Simulation summary

With DFT-PBEsol, we obtain for P at the N position (P_N) (next to 2 Ga, 3 Sc and 1 Y) in Y₃Sc₂GaN₆ (Cm, No. 8) (1 in 18) a substitution energy of 0.59 eV.